According to DD-RSH-CAM, Cu on Al's site in YAG (Y3Al5O12) (Ia-3d) (on the 16a site with 6 O neighbours at a mean 1.92 Å) has a distance from the Cu atom to its nearest neighbour, O (charge -1) of 2.03 Å, a displacement of the Cu atom from the lattice site (charge -1) of 0.00 Å, a distance from the Cu atom to its nearest neighbour, O (charge -2) of 2.21 Å and a displacement of the Cu atom from the lattice site (charge -2) of 0.01 Å.